crystal & case & functional & remark & distance from the molecule-derived Cl to the attacked Si site [Å] \\
\hline
Si$_{30}$C$_{10}$O$_{55}$H$_{30}$ supercell representing OSG (SiCOH) with 1 terminal methyl per 3 Si & reaction Si-CH3 + HCl → Si-Cl + CH4 of one molecule with one Si-CH3 bond, one bond picked for low TS energy, initial length 1.84 Å, attacked Si coordination: 3 O + 1 C, leaving C coordination: 3 H + 1 Si (110°, 111°, 112° to the bond), values for the product & r2SCAN+rVV10 & the glass is a bond-switching model & 2.03 \\
amorphous organosilicate dielectric (SiCOH) containing one -CH3 group per silicon atom (simulated as Si$_{22}$C$_{22}$O$_{33}$H$_{66}$) & reaction Si-CH3 + HCl → Si-Cl + CH4 of one molecule with one Si-CH3 bond, at one 1.85 Å bond picked for a low product, with the attacked Si bonded to 2 O and 2 C, and the leaving C to 3 H and 1 Si at angles of 110°, 111° and 112° to the bond, in the product & r2SCAN+rVV10 & the glass is a bond-switching model & 2.06 \\